Relaxed structures from a DFT study of Mn on In's site at the P core of the Lomer edge dislocation in InP (F-43m)

They can include metastable forms and reference structures, such as a clean host or a free molecule. Learned potentials proposed many of the starting structures, and made any amorphous part.

The defect in the dipole's cell (In279MnP280, charge -2, net moment 4.7 μB), relaxed in r2SCAN:
560
Lattice="20.6708 -20.9767 -2.0937 20.6722 20.9767 2.0832 0 0 16.707" pbc="T T T"
In 20.696 -18.759 -0.01
P 22.86 -17.256 -0.007
P 18.728 -17.201 -0.006
In 21.264 -12.771 -0.005
In 25.398 -12.801 -0.007
In 17.205 -12.653 -0.006
In 13.132 -12.453 -0.005
P 23.349 -11.259 -0.006
P 27.555 -11.348 -0.008
P 19.28 -11.203 -0.005
P 11.024 -11.094 -0.003
P 15.231 -11.098 -0.004
In 8.951 -6.915 -0.003
In 13.094 -6.915 -0.004
In 17.191 -6.831 -0.005
In 21.206 -6.738 -0.006
In 25.369 -6.729 -0.007
In 29.604 -6.64 -0.008
In 33.8 -6.643 -0.008
P 11.023 -5.534 -0.003
P 6.932 -5.432 -0.002
P 15.113 -5.432 -0.004
P 19.128 -5.226 -0.005
P 23.241 -5.223 -0.007
P 27.424 -5.172 -0.007
P 35.963 -5.168 -0.01
P 31.701 -5.054 -0.008
In 9.652 -1.223 -0.003
In 12.391 -1.223 -0.004
In 1.559 -0.761 -0.001
In 5.721 -0.844 -0.002
In 16.32 -0.843 -0.005
In 20.48 -0.762 -0.006
In 24.696 -0.73 -0.006
In 38.657 -0.708 -0.01
In 28.991 -0.641 -0.008
Mn 34.451 -0.629 -0.006
P 34.014 -2.054 1.997
In 37.29 2.237 2.037
In 33.47 2.705 2.021
P 20.224 -20.205 2.08
In 23.122 -15.783 2.081
In 19.002 -15.742 2.081
P 25.28 -14.311 2.081
P 21.111 -14.245 2.083
P 17.11 -14.086 2.082
In 19.297 -9.756 2.083
In 23.369 -9.755 2.082
In 27.555 -9.794 2.08
In 11.023 -9.691 2.085
In 15.218 -9.695 2.084
P 8.923 -8.321 2.086
P 13.123 -8.321 2.085
P 17.272 -8.253 2.084
P 25.455 -8.252 2.081
P 21.314 -8.219 2.082
P 29.623 -8.206 2.078
In 11.022 -4.125 2.085
In 7.061 -4.013 2.086
In 14.982 -4.013 2.084
In 18.902 -3.762 2.083
In 23.024 -3.734 2.082
In 27.286 -3.651 2.08
In 36.068 -3.625 2.07
In 31.763 -3.483 2.079
P 9.072 -2.576 2.085
P 12.973 -2.575 2.085
P 5.252 -2.278 2.086
P 16.791 -2.277 2.084
P 20.884 -2.217 2.082
P 25.053 -2.204 2.082
P 38.324 -2.203 2.073
P 29.384 -2.115 2.078
In 8.504 2.01 2.086
In 13.539 2.011 2.084
In 4.21 2.185 2.087
In 17.833 2.186 2.083
In 22.016 2.218 2.082
In 26.104 2.255 2.078
In 29.923 2.762 2.074
P 11.023 3.208 2.085
P 6.459 3.613 2.086
P 15.585 3.613 2.084
P 19.856 3.72 2.084
P 23.986 3.776 2.082
P 27.813 4.076 2.082
P 35.568 4.052 2.075
P 31.717 4.458 2.075
In 8.946 8.012 2.086
In 13.101 8.013 2.085
In 17.318 8.176 2.084
In 21.451 8.21 2.083
In 25.509 8.334 2.082
In 29.588 8.526 2.08
P 11.023 9.606 2.085
P 15.162 9.628 2.085
P 19.367 9.719 2.083
P 23.434 9.779 2.083
P 27.488 9.88 2.081
In 25.525 14.148 2.082
In 21.507 14.243 2.083
In 17.343 14.255 2.084
P 19.473 15.756 2.083
P 23.588 15.75 2.082
In 34.407 -0.677 4.125
In 20.696 -18.762 4.168
P 22.857 -17.257 4.17
P 18.726 -17.205 4.17
In 21.264 -12.772 4.171
In 25.398 -12.802 4.169
In 17.204 -12.653 4.169
In 13.132 -12.453 4.172
P 23.348 -11.259 4.17
P 27.554 -11.348 4.168
P 19.279 -11.204 4.171
P 11.024 -11.095 4.173
P 15.231 -11.098 4.172
In 8.951 -6.915 4.174
In 13.094 -6.915 4.173
In 17.191 -6.831 4.172
In 21.206 -6.739 4.171
In 25.367 -6.729 4.169
In 29.597 -6.647 4.166
In 33.8 -6.647 4.169
P 11.023 -5.534 4.174
P 6.932 -5.432 4.174
P 15.113 -5.432 4.173
P 19.128 -5.226 4.171
P 23.24 -5.223 4.17
P 27.422 -5.172 4.169
P 35.964 -5.166 4.158
P 31.697 -5.062 4.161
In 9.652 -1.222 4.173
In 12.391 -1.222 4.173
In 1.559 -0.761 4.174
In 5.721 -0.843 4.174
In 16.32 -0.843 4.172
In 20.479 -0.762 4.17
In 24.694 -0.73 4.169
In 38.68 -0.729 4.156
In 28.974 -0.648 4.16
P 7.934 0.618 4.174
P 14.109 0.619 4.173
P 3.751 0.74 4.175
P 18.291 0.74 4.171
P 22.486 0.772 4.171
P 26.7 0.838 4.168
P 36.677 0.839 4.151
P 30.579 1.382 4.166
P 32.813 1.372 4.158
In 11.023 4.805 4.173
In 6.654 5.106 4.175
In 15.39 5.107 4.172
In 19.593 5.196 4.172
In 23.712 5.24 4.17
In 27.7 5.508 4.169
In 35.684 5.489 4.156
In 31.701 5.812 4.16
P 8.921 6.443 4.174
P 13.124 6.444 4.173
P 17.436 6.666 4.172
P 21.603 6.734 4.171
P 25.6 6.9 4.171
P 29.598 7.131 4.167
P 33.801 7.134 4.167
In 11.025 11.174 4.174
In 15.164 11.183 4.173
In 19.346 11.225 4.171
In 23.417 11.227 4.171
In 27.499 11.284 4.17
P 17.261 12.726 4.171
P 25.446 12.725 4.17
P 13.096 12.768 4.173
P 21.4 12.761 4.171
In 23.811 17.216 4.17
In 19.681 17.25 4.169
P 21.83 18.758 4.17
In 37.281 2.244 6.24
In 33.47 2.746 6.244
P 20.226 -20.204 6.259
In 23.122 -15.783 6.258
In 19 -15.745 6.26
P 25.279 -14.311 6.258
P 21.11 -14.247 6.259
P 17.114 -14.082 6.26
In 19.296 -9.757 6.26
In 23.368 -9.756 6.258
In 27.553 -9.796 6.256
In 11.023 -9.692 6.262
In 15.218 -9.695 6.261
P 8.923 -8.322 6.263
P 13.123 -8.322 6.261
P 17.272 -8.253 6.261
P 25.455 -8.253 6.258
P 21.313 -8.22 6.259
P 29.622 -8.208 6.255
In 11.022 -4.125 6.262
In 7.062 -4.013 6.263
In 14.982 -4.013 6.261
In 18.901 -3.762 6.26
In 23.021 -3.734 6.258
In 27.275 -3.655 6.257
In 36.113 -3.658 6.251
In 31.706 -3.513 6.254
P 9.072 -2.575 6.262
P 12.973 -2.575 6.262
P 5.253 -2.277 6.263
P 16.79 -2.277 6.26
P 20.882 -2.217 6.259
P 25.049 -2.203 6.259
P 38.335 -2.201 6.252
P 29.37 -2.109 6.255
P 34.023 -2.107 6.252
In 8.504 2.01 6.262
In 13.538 2.011 6.261
In 4.208 2.184 6.263
In 17.833 2.186 6.26
In 22.015 2.218 6.259
In 26.101 2.255 6.256
In 29.92 2.757 6.254
P 11.022 3.208 6.262
P 6.458 3.613 6.263
P 15.585 3.613 6.261
P 19.856 3.72 6.26
P 23.984 3.777 6.259
P 27.812 4.074 6.258
P 35.574 4.07 6.255
P 31.698 4.47 6.256
In 8.945 8.012 6.262
In 13.101 8.012 6.261
In 17.318 8.176 6.261
In 21.451 8.21 6.259
In 25.509 8.333 6.259
In 29.59 8.524 6.255
P 11.023 9.605 6.261
P 15.163 9.627 6.261
P 19.367 9.719 6.26
P 23.434 9.779 6.259
P 27.489 9.878 6.257
In 25.525 14.147 6.259
In 21.507 14.243 6.259
In 17.345 14.253 6.257
P 19.473 15.758 6.258
P 23.588 15.75 6.259
P 22.857 -17.257 8.347
In 21.264 -12.772 8.347
In 25.398 -12.802 8.346
P 23.348 -11.259 8.347
P 27.554 -11.348 8.345
P 19.279 -11.204 8.349
P 15.231 -11.098 8.35
In 13.094 -6.915 8.35
In 17.191 -6.831 8.349
In 21.205 -6.739 8.347
In 25.366 -6.73 8.346
In 29.593 -6.652 8.345
In 33.8 -6.654 8.345
P 15.112 -5.432 8.349
P 19.127 -5.226 8.348
P 23.24 -5.223 8.347
P 27.421 -5.172 8.346
P 35.967 -5.172 8.344
P 31.695 -5.066 8.345
In 16.32 -0.843 8.349
In 20.478 -0.762 8.348
In 24.692 -0.731 8.348
In 38.69 -0.733 8.343
In 28.968 -0.648 8.346
In 34.423 -0.65 8.345
P 14.109 0.619 8.349
P 18.29 0.74 8.348
P 22.485 0.773 8.348
P 26.697 0.839 8.347
P 36.688 0.84 8.343
P 30.577 1.381 8.347
P 32.811 1.378 8.344
In 15.39 5.107 8.349
In 19.592 5.196 8.349
In 23.711 5.24 8.347
In 27.7 5.506 8.347
In 35.688 5.498 8.345
In 31.697 5.819 8.345
P 13.124 6.444 8.35
P 17.436 6.666 8.349
P 21.603 6.734 8.348
P 25.6 6.9 8.347
P 29.593 7.136 8.346
P 33.8 7.136 8.345
In 11.024 11.171 8.35
In 15.165 11.181 8.349
In 19.346 11.225 8.348
In 23.417 11.227 8.347
In 27.5 11.282 8.346
P 17.261 12.727 8.347
P 25.447 12.724 8.346
P 13.096 12.766 8.349
P 21.4 12.762 8.348
In 19.69 17.245 8.347
In 23.813 17.216 8.347
P 21.832 18.76 8.347
In 20.696 -18.762 8.351
P 18.726 -17.204 8.35
In 17.204 -12.653 8.352
In 13.132 -12.453 8.352
P 11.024 -11.095 8.351
In 8.951 -6.915 8.351
P 11.022 -5.534 8.35
P 6.932 -5.432 8.351
In 9.652 -1.222 8.35
In 12.391 -1.222 8.35
In 1.561 -0.762 8.353
In 5.721 -0.843 8.352
P 7.934 0.619 8.351
P 3.752 0.74 8.352
In 11.022 4.805 8.35
In 6.654 5.106 8.351
P 8.921 6.443 8.351
P 20.224 -20.205 10.439
In 23.122 -15.783 10.436
In 19.002 -15.742 10.439
P 25.28 -14.31 10.434
P 21.111 -14.245 10.436
P 17.109 -14.086 10.439
In 19.297 -9.756 10.437
In 23.369 -9.756 10.435
In 27.553 -9.796 10.435
In 11.023 -9.691 10.439
In 15.218 -9.695 10.438
P 8.923 -8.321 10.439
P 13.123 -8.321 10.438
P 17.272 -8.253 10.437
P 25.455 -8.253 10.435
P 21.314 -8.219 10.436
P 29.622 -8.208 10.436
In 11.022 -4.125 10.439
In 7.062 -4.013 10.44
In 14.982 -4.014 10.438
In 18.901 -3.762 10.437
In 23.021 -3.735 10.435
In 27.275 -3.655 10.436
In 36.113 -3.658 10.437
In 31.706 -3.512 10.437
P 9.072 -2.575 10.439
P 12.973 -2.575 10.438
P 5.253 -2.278 10.44
P 16.79 -2.277 10.437
P 20.882 -2.217 10.436
P 25.049 -2.203 10.436
P 38.335 -2.201 10.435
P 29.37 -2.109 10.436
P 34.023 -2.106 10.438
In 8.504 2.01 10.439
In 13.538 2.011 10.438
In 4.208 2.184 10.441
In 17.833 2.186 10.437
In 22.015 2.218 10.437
In 37.281 2.244 10.446
In 26.101 2.255 10.437
In 33.47 2.745 10.444
In 29.92 2.757 10.439
P 11.022 3.208 10.439
P 6.458 3.613 10.44
P 15.585 3.613 10.437
P 19.856 3.72 10.437
P 23.984 3.777 10.436
P 27.812 4.074 10.435
P 35.574 4.069 10.434
P 31.698 4.47 10.435
In 8.945 8.011 10.439
In 13.101 8.012 10.438
In 17.319 8.176 10.438
In 21.451 8.21 10.436
In 25.509 8.333 10.435
In 29.59 8.524 10.437
P 11.022 9.605 10.439
P 15.163 9.628 10.438
P 19.366 9.72 10.437
P 23.434 9.779 10.436
P 27.489 9.878 10.435
In 25.526 14.148 10.434
In 17.35 14.247 10.438
In 21.508 14.242 10.436
P 19.474 15.757 10.437
P 23.588 15.751 10.435
In 20.696 -18.76 12.529
P 22.859 -17.256 12.524
P 18.728 -17.2 12.526
In 21.264 -12.771 12.524
In 25.398 -12.801 12.523
In 17.205 -12.653 12.527
In 13.132 -12.453 12.529
P 23.349 -11.259 12.524
P 27.555 -11.348 12.523
P 19.28 -11.203 12.525
P 11.024 -11.094 12.527
P 15.231 -11.098 12.526
In 8.951 -6.915 12.528
In 13.094 -6.915 12.527
In 17.191 -6.831 12.526
In 21.206 -6.739 12.524
In 25.367 -6.73 12.524
In 29.597 -6.647 12.525
In 33.8 -6.648 12.522
P 11.023 -5.534 12.527
P 6.932 -5.432 12.528
P 15.113 -5.432 12.526
P 19.128 -5.226 12.525
P 23.24 -5.223 12.524
P 27.422 -5.172 12.524
P 35.964 -5.166 12.53
P 31.697 -5.061 12.529
In 9.652 -1.222 12.527
In 12.391 -1.222 12.527
In 1.559 -0.761 12.532
In 5.72 -0.843 12.529
In 16.32 -0.843 12.526
In 20.479 -0.762 12.525
In 24.694 -0.73 12.526
In 38.68 -0.729 12.531
In 28.974 -0.648 12.531
P 7.934 0.618 12.528
P 14.109 0.619 12.526
P 3.751 0.739 12.53
P 18.291 0.74 12.525
P 22.486 0.772 12.525
P 26.699 0.838 12.525
P 36.677 0.839 12.536
P 30.579 1.382 12.528
P 32.812 1.372 12.531
In 11.023 4.805 12.527
In 6.654 5.106 12.528
In 15.39 5.107 12.526
In 19.592 5.196 12.526
In 23.711 5.24 12.525
In 27.699 5.508 12.524
In 35.684 5.489 12.533
In 31.701 5.812 12.531
P 8.921 6.443 12.527
P 13.124 6.444 12.527
P 17.436 6.666 12.526
P 21.603 6.734 12.524
P 25.6 6.9 12.524
P 29.597 7.131 12.525
P 33.801 7.134 12.523
In 11.024 11.171 12.528
In 15.165 11.181 12.527
In 19.346 11.225 12.526
In 23.417 11.227 12.524
In 27.499 11.284 12.523
P 17.261 12.727 12.528
P 25.445 12.725 12.523
P 13.096 12.766 12.528
P 21.4 12.761 12.525
In 19.69 17.245 12.527
In 23.813 17.216 12.524
P 21.832 18.76 12.525
In 34.407 -0.677 12.566
P 20.226 -20.206 14.613
In 23.123 -15.782 14.612
In 19.005 -15.741 14.614
P 25.281 -14.31 14.611
P 21.113 -14.244 14.613
P 17.11 -14.085 14.614
In 19.297 -9.756 14.613
In 23.369 -9.755 14.612
In 27.555 -9.794 14.612
In 11.023 -9.691 14.616
In 15.219 -9.695 14.615
P 8.923 -8.321 14.616
P 13.123 -8.321 14.615
P 17.272 -8.253 14.614
P 25.455 -8.252 14.612
P 21.314 -8.219 14.613
P 29.623 -8.206 14.613
In 11.022 -4.125 14.615
In 7.061 -4.013 14.616
In 14.982 -4.013 14.615
In 18.902 -3.762 14.613
In 23.024 -3.734 14.612
In 27.286 -3.651 14.613
In 36.068 -3.625 14.618
In 31.763 -3.483 14.611
P 9.072 -2.576 14.615
P 12.973 -2.575 14.615
P 5.252 -2.278 14.617
P 16.791 -2.277 14.614
P 20.884 -2.217 14.613
P 25.053 -2.204 14.613
P 38.325 -2.203 14.614
P 29.384 -2.115 14.613
In 8.504 2.01 14.616
In 13.539 2.011 14.615
In 4.21 2.185 14.618
In 17.833 2.186 14.613
In 22.016 2.218 14.614
In 37.29 2.237 14.649
In 26.104 2.254 14.615
In 29.923 2.763 14.62
P 11.023 3.209 14.615
P 6.459 3.613 14.617
P 15.585 3.613 14.614
P 19.856 3.72 14.614
P 23.986 3.776 14.613
P 27.812 4.077 14.612
P 35.567 4.052 14.614
P 31.717 4.457 14.616
In 8.946 8.012 14.616
In 13.101 8.012 14.615
In 17.318 8.176 14.615
In 21.451 8.21 14.613
In 25.509 8.334 14.612
In 29.589 8.526 14.611
P 11.023 9.605 14.616
P 15.163 9.627 14.616
P 19.367 9.719 14.614
P 23.434 9.779 14.612
P 27.488 9.88 14.611
In 25.525 14.148 14.612
In 21.507 14.243 14.614
In 17.346 14.253 14.618
P 19.474 15.757 14.616
P 23.588 15.75 14.612
P 34.015 -2.053 14.695
In 33.469 2.703 14.668
P 7.935 0.618 16.704
P 14.109 0.619 16.703
P 3.752 0.739 16.706
P 18.291 0.74 16.701
P 22.486 0.772 16.701
P 26.702 0.835 16.7
P 36.635 0.822 16.697
P 32.817 1.256 16.698
P 30.585 1.383 16.7
In 11.023 4.805 16.704
In 6.655 5.106 16.705
In 15.39 5.107 16.703
In 19.592 5.196 16.702
In 23.711 5.24 16.701
In 27.698 5.508 16.7
In 35.686 5.488 16.698
In 31.696 5.814 16.699
P 8.921 6.443 16.704
P 13.124 6.444 16.703
P 17.436 6.666 16.703
P 21.603 6.734 16.701
P 25.599 6.901 16.701
P 29.594 7.135 16.699
P 33.8 7.132 16.699
In 11.026 11.174 16.704
In 15.164 11.183 16.704
In 19.346 11.225 16.702
In 23.418 11.227 16.701
In 27.499 11.284 16.7
P 17.261 12.726 16.704
P 25.446 12.725 16.7
P 13.096 12.768 16.704
P 21.4 12.761 16.702
In 19.681 17.25 16.705
In 23.811 17.216 16.701
P 21.83 18.758 16.702
